DFT results

When an O atom (bonded to 1 In and 2 Ga; 2.76 Å from the defect) at an O vacancy holding one H (charge +1; as H on metal; the missing O was bonded to 1 In and 3 Ga; nearest metals Ga at 2.1 Å, Ga at 2.1 Å, In at 2.2 Å, Ga at 2.4 Å and Ga at 3.2 Å) in amorphous indium-gallium oxide (1:2 In:Ga) is calculated with r2SCAN meta-GGA (remark: such values missed their lab check; a learned potential made the glass), the ¹⁷O C_Q is 5.23 MHz and the asymmetry ηQ of the quadrupole coupling tensor is 0.37. When an O atom (bonded to 1 In, 1 Ga and 1 Zn; 2.50 Å from the defect) at interstitial H (charge +1; as a hydroxyl; nearest metals Zn at 2.4 Å, In at 2.5 Å, Zn at 2.8 Å, Zn at 2.9 Å and Ga at 3.2 Å) in InGaZnO4 in a low-density amorphous state at 4.75 g/cm³ is calculated with r2SCAN meta-GGA (remark: such values missed their lab check; a learned potential made the glass; includes a lasting rearrangement of the glass), the ¹⁷O C_Q is 4.58 MHz and the asymmetry ηQ of the quadrupole coupling tensor is 0.57. When an O atom (bonded to 2 In, 1 Ga and 1 Zn at 1.95 to 2.15 Å) in amorphous oxide with a metal composition of In:Ga:Zn = 4:1:1 (defect-free quenched configuration #4) is calculated with LAK on r²SCAN geometries (remark: such values missed their lab check; a learned potential made the glass), the ¹⁷O C_Q is 2.01 MHz. We ran r2SCAN meta-GGA on an O atom (bonded to 1 In and 3 Zn; 3.93 Å from the defect) at an O vacancy (charge +2; the missing O was bonded to 3 In and 2 Zn; nearest metals Zn at 2.2 Å, In at 2.4 Å, In at 2.4 Å, Zn at 2.4 Å and In at 2.6 Å) in amorphous indium-zinc oxide (1:2 In:Zn) (remark: such values missed their lab check; a learned potential made the glass) and found that its ¹⁷O C_Q is 2.12 MHz and its asymmetry ηQ of the quadrupole coupling tensor is 0.86. We ran HSE06 on r²SCAN geometries on an O atom (bonded to 1 In, 1 Ga and 1 Zn; to 1 In, 2 Ga and 1 Zn without the defect; 2.74 Å from the defect) at an O vacancy (charge +2; the missing O was bonded to 2 In and 1 Zn; nearest metals Zn at 2.0 Å, In at 2.3 Å, In at 2.6 Å, Ga at 3.2 Å and Zn at 3.3 Å) in amorphous oxide with a metal composition of In:Ga:Zn = 3:1:2 (remark: such values missed their lab check; a learned potential made the glass) and found that its ¹⁷O C_Q is 4.36 MHz. When an O atom (bonded to 3 In; 2.86 Å from the defect) at an O vacancy holding two H (charge +2; as one H on metal and a hydroxyl; the missing O was bonded to 3 In and 1 Zn; nearest metals In at 2.1 Å, In at 2.1 Å, In at 2.6 Å, Zn at 2.7 Å and In at 3.6 Å) in amorphous oxide with a metal composition of In:Ga:Zn = 5:1:3 is calculated with LAK on r²SCAN geometries (remark: such values missed their lab check; a learned potential made the glass; includes a lasting rearrangement of the glass), the ¹⁷O C_Q is 5.30 MHz. When an O atom (bonded to 2 In and 1 Ga; 2.46 Å from the defect) at interstitial H (charge -1; as a hydroxyl; nearest metals Zn at 2.4 Å, Zn at 2.5 Å, In at 2.6 Å, In at 2.8 Å and In at 3.0 Å) in amorphous oxide with a metal composition of In:Ga:Zn = 2:1:1 is calculated with HSE06 on r²SCAN geometries (remark: such values missed their lab check; a learned potential made the glass; metals trap two of the electrons, and in HSE06 such forms are almost never as stable as charge +1), the ¹⁷O C_Q is 4.68 MHz. When an O atom (bonded to 1 In, 1 Ga and 1 Zn; 2.97 Å from the defect) at interstitial H (charge -1; as H on metal; nearest metals Zn at 1.6 Å, In at 1.9 Å, In at 3.0 Å, Zn at 3.3 Å and Zn at 3.3 Å) in amorphous oxide with a metal composition of In:Ga:Zn = 2:2:1 is calculated with LAK on r²SCAN geometries (remark: such values missed their lab check; a learned potential made the glass; usually not the lowest form at this charge; includes a lasting rearrangement of the glass), the ¹⁷O C_Q is 3.65 MHz.